Calculated properties

3C-SiC (F-43m), Ga_Si center, 1 out of 16; mBJ (remark: doubtful); total spin moment per cell: 0.338 μ_B; largest atomic spin magnetic moment: 0.030 μ_B
SrSnS3 (Pnma), Bi_Sn center, 1 out of 8; HSE (remark: doubtful); total spin moment per cell: 1 μ_B
BaGaBO3H2 (P6_3/m), Ge_B center, doped with 16.7% germanium; GGA-PBEsol; total spin moment per cell: 1 μ_B; largest atomic spin magnetic moment: 0.192 μ_B
C (Fd-3m), P_C center, 1 out of 54; AM05 (remark: doubtful); total spin moment per cell: 0.001 μ_B; largest atomic spin magnetic moment: 0.000 μ_B
MnS (R-3m), neutral V_Mn center, 28-site supercell; GGA-PBE (remark: doubtful: the moment doesn't fit the electron count, so bands are partly filled on this k-mesh); total spin moment per cell: 3.847 μ_B; largest atomic spin magnetic moment: 4.020 μ_B
Na6MnCl8 (Fm-3m), neutral Na vacancy, 30-atom cell; GGA-PBE; total spin moment per cell: 9 μ_B; largest atomic spin magnetic moment: 4.186 μ_B
Ge3Si3N8 (C2), neutral N vacancy (site 3 of 4), 28-atom cell; r²SCAN; total spin moment per cell: 1 μ_B; largest atomic spin magnetic moment: 0.219 μ_B
SnSSe (P3m1), Nb_Sn center (next to 6 S), 1 out of 8; PBE+D3(BJ) (remark: doubtful: the moment doesn't fit the electron count, so bands are partly filled on this k-mesh); total spin moment per cell: 0.556 μ_B; largest atomic spin magnetic moment: 0.205 μ_B
2H-WSe2, Sb_W center, 1 out of 8; PBE+D3(BJ) (remark: doubtful); total spin moment per cell: 1 μ_B
Hf3Si3N8 (R-3m), C_N center (next to 1 Hf and 3 Si), 1 out of 16; AM05 (remark: doubtful: the moment doesn't fit the electron count, so bands are partly filled on this k-mesh); total spin moment per cell: 0.588 μ_B; largest atomic spin magnetic moment: 0.164 μ_B
ordered In0.25Ga0.75Se (P3m1), neutral V_In center, 32-site supercell; PBEsol+D3 (remark: doubtful: the moment doesn't fit the electron count, so bands are partly filled on this k-mesh); total spin moment per cell: 0.769 μ_B; largest atomic spin magnetic moment: 0.116 μ_B
SnGeP4O14 (P1), Si_P center (site 3 of 4), doped with 25% silicon; GGA-PBEsol; total spin moment per cell: 1 μ_B; largest atomic spin magnetic moment: 0.239 μ_B
Al3InPAs3 (Pm), neutral P_i center, 32-site supercell; GGA-PBE (remark: doubtful); total spin moment per cell: 0.906 μ_B
O3-NaCoO2 (R-3m), neutral Na vacancy, 28-atom cell; r²SCAN; total spin moment per cell: 1 μ_B; largest atomic spin magnetic moment: 0.122 μ_B
Al3PAs2 (P3m1), Te substituting for P, under +1.2% of biaxial strain in the (0001) plane ({111} on the underlying cubic axes), 1 in 4; PBE+D3 (remark: doubtful); total spin moment per cell: 0.091 μ_B; largest atomic spin magnetic moment: 0.012 μ_B
SnO2 (P4_2/nmc), neutral F_i center, 24-site supercell; r²SCAN; total spin moment per cell: 1 μ_B; largest atomic spin magnetic moment: 0.147 μ_B
ordered Hf0.25Zr0.75O2 (P-42m), neutral V_Zr center (site 1 of 2), 24-site supercell; GGA-PBE; total spin moment per cell: 4 μ_B; largest atomic spin magnetic moment: 0.577 μ_B
SiO2 (P1), Al_Si center (site 3 of 4), 1 out of 8; GGA-PBE; total spin moment per cell: 1 μ_B; largest atomic spin magnetic moment: 0.236 μ_B
In4Ga4SSe7 (P3m1), Zn substituting for In (site 2 of 4), 25% Zn; DFT-LDA (remark: doubtful); total spin moment per cell: 0.142 μ_B; largest atomic spin magnetic moment: 0.025 μ_B
YbMg2Bi2 (P-3m1), neutral V_Mg center, 30-atom simulation cell, -1.2% equibiaxial strain parallel to (0001); GGA-PBE (remark: doubtful; 4f moments left out); total spin moment per cell: 0.317 μ_B; largest atomic spin magnetic moment: 0.041 μ_B
β-Ge3N4 (P6_3/m), vanadium at the Ge position, 1 out of 12; optB86b-vdW+U; total spin moment per cell: 1 μ_B; largest atomic spin magnetic moment: 0.997 μ_B
defect chalcopyrite ZnGa2S4, neutral V_Zn center, 35-site supercell; GGA-PBEsol (remark: doubtful: the moment doesn't fit the electron count, so bands are partly filled on this k-mesh); total spin moment per cell: 1.714 μ_B; largest atomic spin magnetic moment: 0.189 μ_B
CsMnSb (P4/nmm), neutral B interstitial, 24-atom cell; DFT-LDA (remark: doubtful); total spin moment per cell: 0.005 μ_B; largest atomic spin magnetic moment: 4.230 μ_B
ordered Hf0.5Zr0.5O2 (Pc), neutral V_Zr center, 24-site supercell; GGA-PBE; total spin moment per cell: 4 μ_B; largest atomic spin magnetic moment: 0.715 μ_B
Si3H, neutral V_Si center (site 3 of 3) in a sheet, 32-site supercell; GGA-PBEsol (remark: doubtful); total spin moment per cell: 0.204 μ_B; largest atomic spin magnetic moment: 0.013 μ_B
CdZn5O6 (R3), neutral Zn vacancy (site 3 of 3), 24-atom cell; GGA-PBEsol (remark: doubtful: the moment doesn't fit the electron count, so bands are partly filled on this k-mesh); total spin moment per cell: 1.201 μ_B; largest atomic spin magnetic moment: 0.266 μ_B
B20 CoSi, Mn_Co center, 1 out of 16; PW91 (remark: doubtful: the moment doesn't fit the electron count, so bands are partly filled on this k-mesh); total spin moment per cell: 1.834 μ_B; largest atomic spin magnetic moment: 0.665 μ_B
LiSbSe2 (P2_1/m), Ge_Sb center, doped with 25% germanium; PBE+D3 (remark: doubtful: the moment doesn't fit the electron count, so bands are partly filled on this k-mesh); total spin moment per cell: 0.694 μ_B; largest atomic spin magnetic moment: 0.072 μ_B
PbMg2S3O12 (P6_3/m), neutral H_i center, 36-site supercell; GGA-PBEsol; total spin moment per cell: 1 μ_B; largest atomic spin magnetic moment: 0.702 μ_B
ordered NaCl0.8Br0.2 (R-3m), neutral H_i center, 30-site supercell; DFT-LDA; total spin moment per cell: 1 μ_B; largest atomic spin magnetic moment: 0.589 μ_B
ordered CdSe0.5Te0.5 (R3m), Bi_Se center, 1 out of 7; RPBE; total spin moment per cell: 1 μ_B; largest atomic spin magnetic moment: 0.181 μ_B
ordered Mg0.5Zn0.5O (P3m1), N_O center (next to 1 Mg and 3 Zn), doped with 5.56% nitrogen; GGA-PBEsol; total spin moment per cell: 1 μ_B; largest atomic spin magnetic moment: 0.464 μ_B